Calculated properties

titanium iridium platinum silicide Ti2IrPtSi4 (#6), hafnium atom occupying a titanium lattice site (site 2 of 2), site fraction 1/8
functional: PBE
remark: doubtful: it includes the strain energy of another functional's geometry
substitutional energy: 0.33 eV

Si3As4 (#215)
functional: PBE
calculated largest Eg near the Fermi energy: 0.278 eV
calculated occupied-unoccupied gap: 0.278 eV

C15 ScAl2 (Fd-3m)
functional: PBE
D(E) averaged from about 0.4 eV below to about 0.4 eV above EF: 0.540 states/eV per atom

PtSi2C2Sn (#44), (010) surface plane, 4.8 Å thick
functional: CHGNet 0.3.0 (machine-learned potential)
γ_surf: 1.26 J/m2

Al2InNP2 (#156), (11-20) surface plane, 3.7 Å thick
functional: LDA
E_vac − E_VBM: 5.83 eV

zinc tin oxide Zn2Sn3O8 (#186)
functional: r²SCAN
calculated largest Eg near the Fermi energy: 2.042 eV
calculated occupied-unoccupied gap: 2.042 eV

3R-WS2 (R3m)
functional: PBE
calculated Eg^dir: 1.927 eV
lab value: smallest direct gap 2.06 eV (3R, 77 K, A exciton transition energy, exciton binding not added)

FeMnPBr (#25), freestanding sheet, 4 layers thick
functional: r2SCAN+rVV10
net spin moment: 1.44 μ_B/atom

Sb2STe2 (#160), freestanding sheet, 1-layer
functional: HSE06@PBE
calculated Eg^dir: 1.222 eV

RuCoNi2Si8 (R-3m)
functional: PBE
lattice constant a: 3.842 angstrom
c-axis length: 38.42 angstrom
mass density: 5.091 g/cm3
mean NN distance: 2.345 angstrom
mean Ni–neighbor distance (8 nearest neighbors): 2.362 angstrom

SrCaH4 (Pmn21), (100) surface, 9.3 Å film
functional: optB88-vdW
calculated Eg^dir: 3.603 eV

In2Ga2P3Sb (Pm)
functional: LDA
calculated band gap Eg: 0.00 eV

AlGa2AsSb2 (#44), (010) surface plane, 8.5 Å thick
functional: WC
calculated Eg^dir: 0.860 eV

Ti-Nb-Cu-Al compound TiNbCuAl5 (#123), neutral antisite niobium on the titanium sublattice, supercell size: 32 atoms
functional: PBEsol
D(E) averaged from about 0.4 eV below to about 0.4 eV above EF: 0.669 states/eV per atom

hafnium zirconium nitride Hf3ZrN4 (#166), (11-20) surface plane, 4.8 Å thick
functional: PET-MAD-S 1.6 (machine-learned potential)
γ_surf: 2.94 J/m2

chromium manganese oxide CrMnO4 (#65)
functional: HSE06
largest atomic spin magnetic moment: 2.515 μ_B

niobium phosphide NbP (#109), (100) surface plane, 10.0 Å thick
functional: PBEsol
workfunction: 4.61 eV

lead tin telluride PbSnTe2 (#12), (010) surface plane, 4.6 Å thick
functional: PBE
E_vac − E_VBM: 4.51 eV

SiGe (#166), neutral germanium vacancy, supercell size: 52 atoms
functional: AM05
total spin magnetic moment of the cell: 0.004 μ_B
largest atomic spin magnetic moment: 0.000 μ_B

gallium aluminum antimonide Ga3Al2Sb5 (#160), (11-20) surface plane, 6.6 Å thick
functional: PET-OMat-S (machine-learned potential)
γ_surf: 0.50 J/m2

cobalt nickel boride Co3NiB2 (#65)
functional: PBEsol
D(E) averaged from about 0.4 eV below to about 0.4 eV above EF: 0.980 states/eV per atom
spin polarization near EF: -42.34 %
largest atomic spin magnetic moment: 0.982 μ_B

Be-Zn compound BeZn (#166)
functional: PBE
D(E) averaged from about 0.4 eV below to about 0.4 eV above EF: 0.183 states/eV per atom

hafnium platinum silicide HfPtSi (#62)
functional: r²SCAN
remark: doubtful: it includes the strain energy of another functional's geometry
ΔHf: -1.16 eV per atom

C4Si (#166), neutral carbon vacancy (site 4 of 4), supercell size: 70 atoms
functional: PBE
remark: doubtful: the moment doesn't fit the electron count, so bands are partly filled on this k-mesh
total spin magnetic moment of the cell: 2.444 μ_B
largest atomic spin magnetic moment: 0.321 μ_B